Simulation summary

With r²SCAN+rVV10, we obtain for RbCH₄ [Pnma, No. 62] a mean Bader charge (Rb) of 0.08 e, a mean Bader charge (C) of -0.09 e and a mean Bader charge (H) of 0.00 e.

Calculations on Ag₂SbAsSe₄ [Imma, No. 74] with r²SCAN yield an electrons per atom (filled shells, Ag 4d) of 9.8, a band centre from the Fermi level (filled shells, Ag 4d) of -4.17 eV, an electrons per atom (filled shells, Sb 5s) of 1.9, a band centre from the Fermi level (filled shells, Sb 5s) of -8.83 eV, an electrons per atom (filled shells, Sb 5p) of 2.5 and an electrons per atom (filled shells, As 4s) of 2.0.

Calculations on Y₃Ni₂Rh₇ [R3̄m, No. 166] with r²SCAN yield a mean Bader basin volume (Y) of 14.6 Å³, a mean Bader basin volume (Ni) of 12.6 Å³ and a mean Bader basin volume (Rh) of 18.4 Å³.

Calculations on TiSnSe₂ [R3̄m, No. 166] with r²SCAN yield a volume of 24 Å³ per atom.